Calculated properties

[PBE] WGe2 [I4/mmm]: D(E) averaged from about 0.2 eV below to about 0.2 eV above EF = 0.297 states/eV per atom, ⟨vF⟩ = 4.593 10⁵ m/s
[PW91] PtAgCu2 [P2], at the lattice parameters of NiAgCu2: D(E) averaged from about 0.2 eV below to about 0.2 eV above EF = 0.338 states/eV per atom
[LDA] NiCoSeTe, nanosheet (remark: doubtful: it relaxed to a cell whose proportions differ from the given one's by over 8%): D(E) averaged from about 0.2 eV below to about 0.2 eV above EF = 1.104 states/eV per atom, maximum site-projected spin moment = 0.000 μ_B
[PW91] YSn3 [Fm-3m], at the lattice parameters of YCd3: D(E) averaged from about 0.2 eV below to about 0.2 eV above EF = 0.737 states/eV per atom, stiffness matrix element C11 = 29.62 GPa, stiffness matrix element C12 = 151.4 GPa, stiffness matrix element C44 = 15.92 GPa
[PBEsol] AgCuAl [Imm2]: D(E) averaged from about 0.2 eV below to about 0.2 eV above EF = 0.223 states/eV per atom, ⟨vF⟩ = 11.03 10⁵ m/s, G_Hill = 37.71 GPa, Young's modulus (Voigt–Reuss–Hill average) = 103.1 GPa, ν_VRH = 0.367, longitudinal acoustic velocity (polycrystalline average) = 4.800 km/s
[vdW-DF-C09] L12 TaIr3 [Pm-3m]: D(E) averaged from about 0.2 eV below to about 0.2 eV above EF = 0.367 states/eV per atom, ⟨vF⟩ = 6.132 10⁵ m/s
[LDA] Co2CuAl [P4/mmm]: D(E) averaged from about 0.2 eV below to about 0.2 eV above EF = 1.264 states/eV per atom, ⟨vF⟩ = 1.858 10⁵ m/s, DOS spin polarization near EF = -69.81 %, maximum site-projected spin moment = 0.566 μ_B
[PBEsol] CeB3C3 [R3m], -1.5% isotropic strain within the (0001) plane (remark: doubtful): D(E) averaged from about 0.2 eV below to about 0.2 eV above EF = 0.497 states/eV per atom
[PW91] LaTiAl4 [P6/mmm], uniaxial strain ε = +1.5% along [11-20]: D(E) averaged from about 0.2 eV below to about 0.2 eV above EF = 0.626 states/eV per atom
[LDA] Y2NiO4 [I4/mmm]: D(E) averaged from about 0.2 eV below to about 0.2 eV above EF = 0.378 states/eV per atom, DOS spin polarization near EF = -51.78 %, maximum site-projected spin moment = 0.461 μ_B
[revPBE] ordered Nb0.4Ta0.6C [R3m]: D(E) averaged from about 0.2 eV below to about 0.2 eV above EF = 0.455 states/eV per atom
[r2SCAN+rVV10] CoPbH3 [Cmcm], +1.2% isotropic strain within the (010) plane: D(E) averaged from about 0.2 eV below to about 0.2 eV above EF = 0.433 states/eV per atom, energy difference ΔE with respect to the unstrained lattice = 1.308 meV per atom, mean in-plane stress (negative in compression) = 1.720 GPa